Simulation summary

crystal	case	theory	remark	shift of the onset of the O K-edge absorption (relative to the same atom without the defect) [eV]	shift of the centroid of the O K-edge absorption (relative to the same atom without the defect) [eV]
amorphous In-Ga oxide (In:Ga = 1:1)	O atom (of a hydroxyl; neighbours Ga at 2.15 Å (which has 5 O), In at 2.16 Å (5 O), In at 2.35 Å (6 O); H at 0.979 Å; 0.98 Å from the defect) at interstitial H (charge +1; as a hydroxyl; nearest metals Ga at 2.5 Å, In at 2.6 Å, In at 2.9 Å, Ga at 3.1 Å and Ga at 3.2 Å)	LAK with a full core hole on r2SCAN geometries	such values missed their lab check; a learned potential made the glass	2.22	0.64